DFT results

Formula; Space group; System; Theory; Remark; Result
manganese dioxide; P4_2nm; -; GGA-PBE; -; mean electron effective mass 1.29 m_e
RuCo2NiSi8; C2/m; -2% biaxial strain in the (100) plane; r²SCAN; -; "lattice constant a 12.99 Å; lattice constant b 3.711 Å; lattice constant c 6.506 Å; density 5.389 g/cm³; mean distance to the nearest neighbour 2.290 Å; shortest distance from Co to its first shell of neighbours 2.265 Å"
ThO2; Fm-3m; +2% biaxial strain in the (001) plane; LDA; -; hole mass (harmonic mean over directions) 1.265 m_e
MgSn5O6; Cm; -; SevenNet-l3i5+D3(BJ) (machine-learned potential); doubtful: the cell is unstable against strain in DFT; bulk modulus 36 GPa